Computed values

## gas-phase insertion MoH2(EtCp)2 + SiH2 → MoH(EtCp)2(SiH3)
transition-state theory with Eckart tunneling on PW6B95-D3(BJ)//ωB97X-D3(BJ) results
remark: the same calculation in ωB97M-V missed its lab check on rates; in ωB97M-V at 300 °C it's limited by collisions, so only an upper bound; overstated, as the saddle lies below the reactants; may be far slower at low pressure
common logarithm of the high-pressure limiting rate coefficient in cm³ molecule⁻¹ s⁻¹ at 100 °C: -9.4
common logarithm of the high-pressure limiting rate coefficient in cm³ molecule⁻¹ s⁻¹ at 200 °C: -9.3
common logarithm of the high-pressure limiting rate coefficient in cm³ molecule⁻¹ s⁻¹ at 300 °C: -9.3
common logarithm of the high-pressure limiting rate coefficient in cm³ molecule⁻¹ s⁻¹ at 400 °C: -9.2

## gas-phase formation of WO(OH)3Cl and HCl from WO(OH)2Cl2 and H2O by protonolysis
transition-state theory with Eckart tunneling on CCSD(T)//ωB97X-D3(BJ) results
remark: the same calculation in ωB97M-V missed its lab check on rates; its basis overbinds saddles with such heavy atoms, so the barrier is probably too low
common logarithm of the high-pressure limiting rate coefficient in cm³ molecule⁻¹ s⁻¹ at 100 °C: -14.9
common logarithm of the high-pressure limiting rate coefficient in cm³ molecule⁻¹ s⁻¹ at 200 °C: -14.6
common logarithm of the high-pressure limiting rate coefficient in cm³ molecule⁻¹ s⁻¹ at 300 °C: -14.4
common logarithm of the high-pressure limiting rate coefficient in cm³ molecule⁻¹ s⁻¹ at 400 °C: -14.3

## gas-phase protolysis Ir(acac)(CO)2 + (CH3)2NNH2 → Ir(CH3N(CH3)NH)(CO)2 + Hacac, Hacac: acetylacetone (enol), acac: acetylacetonate
transition-state theory with Eckart tunneling on PBE0-D3(BJ)//ωB97X-D3(BJ) results
remark: the same calculation in ωB97M-V missed its lab check on rates
common logarithm of the high-pressure limiting rate coefficient in cm³ molecule⁻¹ s⁻¹ at 100 °C: -24.3
common logarithm of the high-pressure limiting rate coefficient in cm³ molecule⁻¹ s⁻¹ at 200 °C: -22.5
common logarithm of the high-pressure limiting rate coefficient in cm³ molecule⁻¹ s⁻¹ at 300 °C: -21.3
common logarithm of the high-pressure limiting rate coefficient in cm³ molecule⁻¹ s⁻¹ at 400 °C: -20.5

## gas-phase protolysis Ru(EtCp)(dmpd) + HI → Ru(dmpd)I + EtCpH, EtCpH: 1-ethylcyclopentadiene, dmpd: 2,4-dimethylpentadienyl
transition-state theory with Eckart tunneling on ωB97M-V//ωB97X-D3(BJ) results
remark: this method missed its lab check on rates; a structure keeps a stray imaginary mode; a lower saddle may exist
common logarithm of the high-pressure limiting rate coefficient in cm³ molecule⁻¹ s⁻¹ at 100 °C: -36.7
common logarithm of the high-pressure limiting rate coefficient in cm³ molecule⁻¹ s⁻¹ at 200 °C: -31.7
common logarithm of the high-pressure limiting rate coefficient in cm³ molecule⁻¹ s⁻¹ at 300 °C: -28.5
common logarithm of the high-pressure limiting rate coefficient in cm³ molecule⁻¹ s⁻¹ at 400 °C: -26.2

## gas-phase formation of B(CH3)2(OCH3) and CH4 from B(CH3)3 and CH3OH by protonolysis
transition-state theory with Eckart tunneling on PBE0-D3(BJ)//ωB97X-D3(BJ) results
remark: the same calculation in ωB97M-V missed its lab check on rates
common logarithm of the high-pressure limiting rate coefficient in cm³ molecule⁻¹ s⁻¹ at 100 °C: -24.6
common logarithm of the high-pressure limiting rate coefficient in cm³ molecule⁻¹ s⁻¹ at 200 °C: -22.6
common logarithm of the high-pressure limiting rate coefficient in cm³ molecule⁻¹ s⁻¹ at 300 °C: -21.2
common logarithm of the high-pressure limiting rate coefficient in cm³ molecule⁻¹ s⁻¹ at 400 °C: -20.1

## gas-phase Ti(CH3CH(CH3)O)4 + N2H4 → Ti(CH3CH(CH3)O)3(NH2NH) + CH3CH(CH3)OH
transition-state theory with Eckart tunneling on PBE0-D3(BJ)//ωB97X-D3(BJ) results
remark: the same calculation in ωB97M-V missed its lab check on rates
common logarithm of the high-pressure limiting rate coefficient in cm³ molecule⁻¹ s⁻¹ at 100 °C: -20.5
common logarithm of the high-pressure limiting rate coefficient in cm³ molecule⁻¹ s⁻¹ at 200 °C: -19.4
common logarithm of the high-pressure limiting rate coefficient in cm³ molecule⁻¹ s⁻¹ at 300 °C: -18.6
common logarithm of the high-pressure limiting rate coefficient in cm³ molecule⁻¹ s⁻¹ at 400 °C: -18.1

## oxidative addition RhCl(CO)2(g) + H2S(g) → RhH(SH)Cl(CO)2(g)
transition-state theory with Eckart tunneling on ωB97M-V//ωB97X-D3(BJ) results
remark: this method missed its lab check on rates; overstated, as the saddle lies below the reactants; may be far slower at low pressure
common logarithm of the high-pressure limiting rate coefficient in cm³ molecule⁻¹ s⁻¹ at 100 °C: -10.7
common logarithm of the high-pressure limiting rate coefficient in cm³ molecule⁻¹ s⁻¹ at 200 °C: -11.3
common logarithm of the high-pressure limiting rate coefficient in cm³ molecule⁻¹ s⁻¹ at 300 °C: -11.7
common logarithm of the high-pressure limiting rate coefficient in cm³ molecule⁻¹ s⁻¹ at 400 °C: -12.0

## gas-phase protolysis Co(EtCp)2 + HI → Co(EtCp)I + EtCpH, EtCpH: 1-ethylcyclopentadiene
transition-state theory with Eckart tunneling on r²SCAN-D4//ωB97X-D3(BJ) results
remark: the same calculation in ωB97M-V missed its lab check on rates; needs a change of spin, so may be far slower
log10 k_inf (quartet channel, T = 100 °C, k_inf in cm3 molecule-1 s-1): -25.4
log10 k_inf (quartet channel, T = 200 °C, k_inf in cm3 molecule-1 s-1): -22.8
log10 k_inf (quartet channel, T = 300 °C, k_inf in cm3 molecule-1 s-1): -21.1
log10 k_inf (quartet channel, T = 400 °C, k_inf in cm3 molecule-1 s-1): -19.9

## the gas-phase oxidative addition Ir(hfac)(CO)2 + NH3 → IrH(hfac)(NH2)(CO)2, hfac: hexafluoroacetylacetonate
transition-state theory with Eckart tunneling on PW6B95-D3(BJ)//ωB97X-D3(BJ) results
remark: the same calculation in ωB97M-V missed its lab check on rates; may be far slower at low pressure
common logarithm of the high-pressure limiting rate coefficient in cm³ molecule⁻¹ s⁻¹ at 100 °C: -33.4
common logarithm of the high-pressure limiting rate coefficient in cm³ molecule⁻¹ s⁻¹ at 200 °C: -29.1
common logarithm of the high-pressure limiting rate coefficient in cm³ molecule⁻¹ s⁻¹ at 300 °C: -26.3
common logarithm of the high-pressure limiting rate coefficient in cm³ molecule⁻¹ s⁻¹ at 400 °C: -24.3

## gas-phase formation of CoI(CO)3 and CH3CHCH2 from Co(CH2CHCH2)(CO)3 and HI by protonolysis
transition-state theory with Eckart tunneling on PBE0-D3(BJ)//ωB97X-D3(BJ) results
remark: the same calculation in ωB97M-V missed its lab check on rates; needs a change of spin, so may be far slower; a path in another spin may be far faster
log10 of the high-pressure-limit rate constant (cm³ molecule⁻¹ s⁻¹) for the singlet pathway at 100 °C: -22.2
log10 of the high-pressure-limit rate constant (cm³ molecule⁻¹ s⁻¹) for the singlet pathway at 200 °C: -20.3
log10 of the high-pressure-limit rate constant (cm³ molecule⁻¹ s⁻¹) for the singlet pathway at 300 °C: -19.1
log10 of the high-pressure-limit rate constant (cm³ molecule⁻¹ s⁻¹) for the singlet pathway at 400 °C: -18.2

## the gas-phase ligand exchange Nb(CH3)3Cl2 + Zn(C2H5)2 → Nb(C2H5)(CH3)2Cl2 + Zn(C2H5)(CH3)
transition-state theory with Eckart tunneling on r²SCAN-D4//ωB97X-D3(BJ) results
remark: not checked against measurements; a lower saddle may exist
common logarithm of the high-pressure limiting rate coefficient in cm³ molecule⁻¹ s⁻¹ at 100 °C: -20.3
common logarithm of the high-pressure limiting rate coefficient in cm³ molecule⁻¹ s⁻¹ at 200 °C: -19.5
common logarithm of the high-pressure limiting rate coefficient in cm³ molecule⁻¹ s⁻¹ at 300 °C: -18.9
common logarithm of the high-pressure limiting rate coefficient in cm³ molecule⁻¹ s⁻¹ at 400 °C: -18.5

## abstraction reaction RhCl3 + GeH3 → RhCl2 + GeH3Cl in the gas phase
transition-state theory with Eckart tunneling on CCSD(T)//ωB97X-D3(BJ) results
remark: not checked against measurements; in ωB97M-V at 300 °C it's limited by collisions, so only an upper bound; a ground state's spin is unsure; needs a change of spin, so may be far slower; overstated, as the saddle lies below the reactants; its basis overbinds saddles with such heavy atoms, so the barrier is probably too low
log10 k (100 °C, doublet channel, high-pressure limit, k in cm³ molecule⁻¹ s⁻¹): -9.5
log10 k (200 °C, doublet channel, high-pressure limit, k in cm³ molecule⁻¹ s⁻¹): -9.5
log10 k (300 °C, doublet channel, high-pressure limit, k in cm³ molecule⁻¹ s⁻¹): -9.4
log10 k (400 °C, doublet channel, high-pressure limit, k in cm³ molecule⁻¹ s⁻¹): -9.4